formula & system & theory & remark & result \\
\hline
O vacancy with 2 added F atoms near the amorphous SiO2/amorphous InGaZnO4 interface & within non-crystalline InGaZnO4, 2.2 Å from interface no. 1 & HISS & one site in one model; a lower structure may be missing; not checked against measurements & binding energy (positive if bound) relative to 2 free F atoms (Fermi level at the VBM of amorphous InGaZnO4) 3.14 eV; binding energy (positive if bound) relative to 2 free F atoms (Fermi level at mid-gap of amorphous InGaZnO4) 6.69 eV \\
O vacancy with 2 added F atoms near the amorphous HfO2/amorphous In2O3 interface & within non-crystalline In2O3, 0.6 Å from interface no. 1 & HSE06 hybrid DFT & one site in one model; not checked against measurements & binding energy (positive if bound) relative to 2 free F atoms (charge +1 before and after) 7.87 eV; binding energy (positive if bound) relative to 2 free F atoms (charge 0 before and after) 9.08 eV \\
O vacancy with added 2 F near the interface of Al2O3 on GaN(0001) & interface 1 between GaN (Ga face, (0001)) and amorphous Al2O3, 0.8 Å into the Al2O3 & r2SCAN meta-GGA & one site in one model; a lower structure may be missing; not checked against measurements & binding energy (positive if bound) relative to 2 free F atoms (Fermi level at the VBM of GaN) 8.03 eV; binding energy (positive if bound) relative to 2 free F atoms (Fermi level at mid-gap of GaN) 10.40 eV \\
an O vacancy with added 2 F near the interface of amorphous HfO2 on amorphous In3GaZn2O8 & 6.4 Å into the amorphous In3GaZn2O8 from interface 1 & r2SCAN meta-GGA & one site in one model; not checked against measurements & binding energy (positive if bound) relative to 2 free F atoms (charge 0 before and after) 8.97 eV \\
O vacancy with 2 added F atoms near the amorphous Al2O3/amorphous InGaZnO4 interface & within non-crystalline Al2O3, 5.1 Å from interface no. 2 & r2SCAN meta-GGA & one site in one model; includes a wider rearrangement of the stack; a lower structure may be missing; not checked against measurements & binding energy (positive if bound) relative to 2 free F atoms (Fermi level at the VBM of amorphous InGaZnO4) 5.05 eV; binding energy (positive if bound) relative to 2 free F atoms (Fermi level at mid-gap of amorphous InGaZnO4) 6.56 eV; binding energy (positive if bound) relative to 2 free F atoms (Fermi level at the CBM of amorphous InGaZnO4) 8.07 eV \\
O vacancy with 2 added F atoms near the amorphous Al2O3/amorphous In3GaZn2O8 interface & within non-crystalline In3GaZn2O8, 2.6 Å from interface no. 1 & r2SCAN meta-GGA & one site in one model; not checked against measurements & binding energy (positive if bound) relative to 2 free F atoms (charge 0 before and after) 9.63 eV \\
regular Si-Si bond with added 2 F near the interface of SiO2 on Si(001) (model 2) & distance from interface 1 into the Si: 1.9 Å & HISS & one site in one model; the defect moves or rebonds away from this site; not checked against measurements & binding energy (positive if bound) relative to 2 free F atoms (charge +1 before and after) 8.08 eV \\
O vacancy with 2 added F atoms near the amorphous HfO2/amorphous InGaZn4O7 interface & within non-crystalline HfO2, 0.2 Å from interface no. 1 & HSE06 hybrid DFT & one site in one model; not checked against measurements & binding energy (positive if bound) relative to 2 free F atoms (charge 0 before and after) 11.34 eV \\